Simulation summary

Compound	Space group	System	Theory	Remark	Result
Ca$_{2}$Ag$_{2}$CuNi$_{7}$	Pm	-	PBEsol	-	volume per atom 14 Å3/atom
Ba2SrSi3O9	R-3m	-	TASK	-	electron band mass 0.46 m0
In$_{3}$Al$_{3}$As$_{4}$Sb$_{2}$	Cm	neutral antimony self-interstitial (Sb$_{i}$), 36-atom supercell	LDA	-	theoretical gap between the highest occupied and lowest unoccupied levels 0.000 eV
MnFe$_{8}$Pd$_{3}$	Pmmm	-	PBEsol+DMFT	-	largest screened d-shell local moment in the paramagnetic phase 3.586 μB; instantaneous d-shell moment (maximum over sites) 3.738 μB
K3Na2I5	Immm	S substituting for I (next to 4 K and 2 Na), 1 in 15	evGW@r2SCAN	doubtful	theoretical widest DOS gap near the Fermi level E$_{F}$ 4.228 eV
MgAg$_{2}$SiTe$_{3}$S	Cm	-	PBEsol	-	volume per atom 28 Å3/atom
CrIr$_{8}$	I4/mmm	copper substitutional on iridium (Cu$_{Ir}$) (next to 1 Cr and 11 Ir), site fraction 1/24	r²SCAN	-	ΔE$_{sub}$ 0.7 eV
Ca3Sc2HfAs6	C2/m	-	LDA	-	electronic density of states near the Fermi level (within about 0.4 eV) 0.429 states/eV per atom
Sc$_{3}$GeS$_{2}$(0 0 1) surface	Immm	22.3 Å thick film	TASK	-	electronic density of states near the Fermi level (within about 0.2 eV) 0.285 states/eV per atom
PbSnSTe(0 1 0) surface	P2$_{1}$/m	8.6 Å thick film	PBEsol	doubtful: this method may have relaxed the cell to another structure than the given one	EA 3.7 eV
MnTi$_{3}$C$_{2}$As$_{2}$	P3m1	neutral antisite manganese on the arsenic sublattice (Mn$_{As}$) (next to 6 Ti), 32-atom supercell	PBEsol	-	electronic density of states near the Fermi level (within about 0.4 eV) 0.546 states/eV per atom; electron spin polarization in an energy window around E$_{F}$ -0.15 %; total magnetization of the cell 9.558 μB; largest atomic spin magnetic moment 3.344 μB
SrMg$_{2}$Y	P4/mmm	-	r²SCAN	-	E$_{f}$ -0.1 eV atom⁻¹
Mn$_{2}$TiSe$_{4}$(0 1 0) surface	Cm	8.7 Å thick film	r²SCAN	-	workfunction 5.2 eV
Sr2SO5	C2	-	r²SCAN	-	electron band mass 1.37 m0
Zr$_{2}$TaSe$_{6}$	R$\bar{3}$	-	HSE06+D3(BJ)	doubtful: the average over energy may be far from the value at the Fermi level itself, and can even change the other way	electronic density of states near the Fermi level (within about 0.2 eV) 0.344 states/eV per atom
BaZnIn(0 1 0) surface	C2/m	5.0 Å thick film	LDA	doubtful: it includes the strain energy of another functional's geometry	E$_{surf}$ 0.9 J m-2
NiAlS2	I-42d	neutral Al-on-Ni antisite, 32-atom cell	HSE06	-	total magnetization of the cell 5 μB; largest atomic spin magnetic moment 0.911 μB
LiPd$_{2}$	Fd$\bar{3}$m	neutral palladium-site vacancy (V$_{Pd}$), supercell size: 24 atoms, chemical potential limit: Li-rich	r²SCAN	doubtful	formation energy E$_{f}$ 1.1 eV
FrRb$_{2}$Br$_{3}$(10$\bar{1}$0) surface	P$\bar{3}$m1	8.6 Å thick film	r²SCAN	-	IP 5.1 eV
Nb2C	-	(010) film, about 8 Å thick, with Ti for the outermost Nb	HSE06	doubtful: this k-mesh is coarse for a metal	workfunction 3.3 eV
Ti$_{2}$Rh$_{4}$Ni$_{2}$B	I4/mmm	hafnium substitutional on titanium (Hf$_{Ti}$), site fraction 1/8	HSE06	-	ΔE$_{sub}$ -0.8 eV
Na$_{2}$Pd$_{3}$O$_{4}$	Immm	gallium substitutional on palladium (Ga$_{Pd}$) (site 2 of 2), site fraction 1/12	HSE12	doubtful	total magnetization of the cell 0.500 μB; largest atomic spin magnetic moment 0.376 μB
FeSi2	P4/mmm	Sc substituting for Fe, 1 in 8	r²SCAN	doubtful	electronic density of states near the Fermi level (within about 0.4 eV) 0.335 states/eV per atom; electron spin polarization in an energy window around E$_{F}$ 26.01 %; total magnetization of the cell 4.499 μB; largest atomic spin magnetic moment 0.949 μB
CsSnFBr$_{2}$(0 1 0) surface	P2$_{1}$/m	10.9 Å thick film	HSE06	-	theoretical VBM–CBM gap 3.1 eV
BaMnP$_{2}$S$_{8}$	P$\bar{3}$	-	LDA	doubtful: it includes the strain energy of another functional's geometry	E$_{f}$ -0.8 eV atom⁻¹
Zn$_{3}$Sb$_{2}$O$_{6}$	P2$_{1}$/c	-	r²SCAN	-	volume per atom 16 Å3/atom
Mn3FeSi4	R3	-	HSE06	-	electronic density of states near the Fermi level (within about 0.4 eV) 0.284 states/eV per atom; electron spin polarization in an energy window around E$_{F}$ -21.59 %; largest atomic spin magnetic moment 2.985 μB
KTlCdSnTe$_{4}$(0 1 0) surface	I222	8.4 Å thick film	HISS	-	EA 3.9 eV
ordered LaIn$_{0.5}$Ga$_{0.5}$(1 1 0) surface	P4/mmm	10.7 Å thick film	optB88-vdW	-	electronic density of states near the Fermi level (within about 0.2 eV) 0.906 states/eV per atom
Nb$_{2}$W$_{2}$Mo$_{3}$(0 0 1) surface	C2/m	14.1 Å thick film	HSE06	-	theoretical VBM–CBM gap 0.0 eV
LiNbO3-type MgTiO$_{3}$	R3c	tantalum substitutional on titanium (Ta$_{Ti}$), site fraction 1/8	r²SCAN	-	total magnetization of the cell 0.999 μB; largest atomic spin magnetic moment 0.181 μB
TiSn$_{2}$PtS$_{8}$	P2/m	neutral sulfur-site vacancy (V$_{S}$) (next to 1 Pt and 2 Sn), 24-atom supercell	LDA	-	electronic density of states near the Fermi level (within about 0.4 eV) 0.253 states/eV per atom